First-principles data

Crystal & Case & Functional & Remark & Quadrupole coupling C_Q of ¹⁷O [MHz] & Field-gradient asymmetry η \\
\hline
a-InGaZnO4 obtained at a quenching rate of 3 K ps⁻¹ & O atom (bonded to 1 In, 1 Ga and 1 Zn; 3.21 Å from the defect) at an O vacancy (charge 0; the missing O was bonded to 1 Ga and 2 Zn; nearest metals Zn at 1.5 Å, Ga at 1.7 Å, Zn at 1.9 Å, Zn at 3.2 Å and Zn at 3.5 Å) & r²SCAN & such values missed their lab check; a learned potential made the glass & 4.63 & 0.43 \\